Calculated properties

At the RPBE on rescaled r2SCAN geometries level, one I atom captured by the Ni monovacancy in trinickel aluminide (Pm-3m) (I next to 11 Ni and 1 Al, one Al atom moved from its own site to a site of Ni) (remark: not checked against measurements; run without spin, though r2SCAN would give the crystal moments; the lowest interstitial has a host atom off its site, which may take a high barrier to reach; in the undisturbed crystal it would dissolve less, bind to vacancies much more strongly and perhaps move faster; the small cell strains the interstitial, raising its energy) shows a ZPE-uncorrected E_bind(I_i–vacancy) with attraction taken as positive of 4.50 eV and a zero-point-corrected vacancy binding energy E_bind of interstitial I (ZPE from r2SCAN, positive when binding is favorable) of 4.51 eV.
According to PBEsol on rescaled r2SCAN geometries, one I atom captured by the Si monovacancy in titanium disilicide (Cmcm) (the lowest of the inequivalent Si sites, I next to 4 Ti and 8 Si) (remark: not checked against measurements; the lowest interstitial has a host atom off its site, which may take a high barrier to reach; the small cell strains the interstitial, raising its energy; includes the vacancy's move to another kind of site) has a ZPE-uncorrected E_bind(I_i–vacancy) with attraction taken as positive of 5.58 eV and a zero-point-corrected vacancy binding energy E_bind of interstitial I (ZPE from r2SCAN, positive when binding is favorable) of 5.58 eV.